DFT results

crystal & system & method & remark & thermodynamic threshold energy at 0 K [eV] \\
\hline
gas-phase DI channel e⁻ + SiHCl$_{2}$ → 2e⁻ + SiHCl⁺ + Cl & - & CCSD(T)//ωB97X-D3(BJ) & not checked against measurements & 12.46 \\
gas-phase dissociative electron attachment e⁻ + WF6(SMe2) → WF6⁻ + Me2S & - & PBE0-D3(BJ)//ωB97X-D3(BJ) & not checked against measurements & -2.80 \\
the gas-phase ion-pair formation e⁻ + n-C5H12 → nBu⁺ (rearranged) + CH3⁻ + e⁻ & parent molecule: pentane & r²SCAN-D4//ωB97X-D3(BJ) & not checked against measurements & 10.62 \\
gas-phase ion-pair formation e⁻ + Ir(C5Me5) → Ir⁻ + C5Me5⁺ + e⁻ & - & ωB97M-V//ωB97X-D3(BJ) & not checked against measurements; a ground state's spin is unsure & 8.42 \\
reaction GaCl$_{2}$(NH$_{2}$)(g) + e⁻ → GaCl$_{2}$⁺(g) + NH$_{2}$(g) + 2e⁻ & - & PBE0-D3(BJ)//ωB97X-D3(BJ) & not checked against measurements & 11.72 \\
gas-phase dissociative ionization e⁻ + SiI(NMe2) → SiI⁺ + NMe2 + 2 e⁻ & - & r²SCAN-D4//ωB97X-D3(BJ) & not checked against measurements & 11.01 \\
gas-phase dissociative ionization e⁻ + Si(NMe2)2(OiPr) → Si(NMe2)(OiPr) + NMe2⁺ + 2 e⁻ & - & ωB97M-V//ωB97X-D3(BJ) & not checked against measurements; a ground state's spin is unsure; the ion is taken intact, though it has a lower isomer & 10.56 \\
gas-phase dissociative electron attachment e⁻ + 1,3-C4H6 → C2H3⁻ + C2H3 & parent molecule: 1,3-butadiene & r²SCAN-D4//ωB97X-D3(BJ) & not checked against measurements & 4.16 \\
the gas-phase ion-pair formation e⁻ + GeH2(NCMe) → GeH2⁻ + MeCN⁺ + e⁻ & NCMe: acetonitrile & PBE0-D3(BJ)//ωB97X-D3(BJ) & not checked against measurements & 11.39 \\
the gas-phase dissociative ionization e⁻ + C2F5I → CF2ICF2 + F⁺ + 2 e⁻ & parent molecule: pentafluoroiodoethane & PBE0-D3(BJ)//ωB97X-D3(BJ) & - & 22.47 \\
the gas-phase dissociative ionization e⁻ + Mo(O2CH) → Mo⁺ + O2CH + 2 e⁻ & - & CCSD(T)//ωB97X-D3(BJ) & not checked against measurements & 10.89 \\
ion-pair process [LiCl]2(g) + e⁻ → LiCl⁺(g) + LiCl⁻(g) + e⁻ & - & CCSD(T)//ωB97X-D3(BJ) & not checked against measurements & 11.23 \\
gas-phase ion-pair formation e⁻ + SH(NEt2) → S(NEt2)⁺ + H⁻ + e⁻ & - & ωB97M-V//ωB97X-D3(BJ) & not checked against measurements & 9.57 \\
gas-phase ion-pair formation e⁻ + ZnEt(SiMe3) → ZnEt⁻ + SiMe3⁺ + e⁻ & - & PBE0-D3(BJ)//ωB97X-D3(BJ) & not checked against measurements & 8.24 \\
the gas-phase ion-pair formation e⁻ + MoCp2Br2 → MoCp2Br⁺ + Br⁻ + e⁻ & - & r²SCAN-D4//ωB97X-D3(BJ) & not checked against measurements; a ground state's spin is unsure & 5.33 \\
the gas-phase dissociative ionization e⁻ + nPr → C2H4⁺ + CH3 + 2 e⁻ & parent molecule: propyl radical & PBE0-D3(BJ)//ωB97X-D3(BJ) & not checked against measurements & 11.39 \\
gas-phase dipolar dissociation e⁻ + Sc(NH$_{2}$) → Sc⁺ + NH$_{2}$⁻ + e⁻ & - & r²SCAN-D4//ωB97X-D3(BJ) & not checked against measurements; an electronic state is unsure & 9.40 \\
the gas-phase dissociative ionization e⁻ + AlCl(NMe2) → AlCl⁺ + NMe2 + 2 e⁻ & - & B2GP-PLYP-D3(BJ)//ωB97X-D3(BJ) & not checked against measurements & 11.09 \\
gas-phase dissociative electron attachment e⁻ + nPrSH → nPr⁻ + SH & parent molecule: 1-propanethiol & CCSD(T)//ωB97X-D3(BJ) & not checked against measurements & 3.14 \\
gas-phase dissociative electron attachment e⁻ + InH2(OMe) → InH2⁻ + OCH3 & - & ωB97M-V//ωB97X-D3(BJ) & not checked against measurements & 1.93 \\
gas-phase ion-pair formation e⁻ + SbCl2(NMe2) → SbCl2⁻ + NMe2⁺ + e⁻ & - & B2GP-PLYP-D3(BJ)//ωB97X-D3(BJ) & not checked against measurements; a ground state's spin is unsure; the ion is taken intact, though it has a lower isomer & 9.43 \\
gas-phase dissociative electron attachment e⁻ + BH2(OMe) → BH2 + OCH3⁻ & - & B2GP-PLYP-D3(BJ)//ωB97X-D3(BJ) & not checked against measurements & 4.46 \\
gas-phase DI channel e⁻ + IrOF$_{2}$ → 2e⁻ + IrF$_{2}$⁺ + O & - & ωB97M-V//ωB97X-D3(BJ) & not checked against measurements & 14.55 \\
the gas-phase dissociative ionization e⁻ + InMe(NH3) → InMe + NH3⁺ + 2 e⁻ & - & B2GP-PLYP-D3(BJ)//ωB97X-D3(BJ) & not checked against measurements & 10.37 \\